Compound, Space group, System, Method, Remark, Result
Li6CuB4O10, P1, "neutral Cu-on-B antisite (site 2 of 4), 42-atom cell, from the pure elements", HSE06, doubtful: it includes the strain energy of another functional's geometry, defect formation energy 6.80 eV
Ta8Pd(100) surface, I4/mmm, 4.8 Å film, GGA-PBEsol, -, surface energy per unit area 3.22 J/m^2
MgAgCl3, P2_1/m, -, LDA, -, theoretical bandgap 2.56 eV
AuAl(100) surface, I4/mcm, 13.1 Å film, HSE03+SOC, -, work function φ 4.13 eV
Ba2Au3, R-3m, -, PBEsol+D3, doubtful: it includes the strain energy of another functional's geometry, ΔEf -0.55 eV atom⁻¹
Tl2PdBr4, P4/mmm, -, r2SCAN0, doubtful, theoretical max. energy gap near EF 2.642 eV
NaLi7, Im-3m, -, r²SCAN, -, density of states N(E) averaged over approximately EF ± 0.4 eV 0.423 states/eV per atom; alloy formation energy referenced to the Im-3m phases of sodium and lithium 24.61 meV/atom
Rb4GaI5(100) surface, I4, 16.9 Å film, r²SCAN, -, theoretical lowest direct band-gap energy E_dir 3.493 eV
Mg5IrPt4, P4/mmm, -, HSE03, doubtful, density of states N(E) averaged over approximately EF ± 0.4 eV 0.281 states/eV per atom
Fe2Pd7, Fmmm, "(010) surface, 11.3 Å film", HSEsol, -, theoretical bandgap 0.00 eV
Cs2PbCl6, P-3, "neutral Cs vacancy, 27-atom cell, from the pure elements", MACE-MPA-0 (machine-learned potential), -, defect formation energy 4.53 eV
Mg2MnI6, P-31m, -, r2SCAN+rVV10, -, mean atomic volume 34.0 Å3/atom
Fe3Ni2, Pmna, "(100) surface, 6.0 Å film", r²SCAN, doubtful: it includes the strain energy of another functional's geometry, surface energy per unit area 2.30 J/m^2
BaZrP2, R-3m, "neutral Li interstitial, 28-atom cell", GGA-PBEsol, "doubtful: the average over energy may be far from the value at the Fermi level itself, and can even change the other way", density of states N(E) averaged over approximately EF ± 0.4 eV 0.219 states/eV per atom
MgMnCu2S4(100) surface, I-42m, 5.3 Å film, r2SCAN+rVV10, doubtful: it includes the strain energy of another functional's geometry, surface energy per unit area 1.16 J/m^2
GaCl, C2/m, "sheet, 4 layers", r2SCAN+D3(BJ), -, E_vac − E_CBM 3.97 eV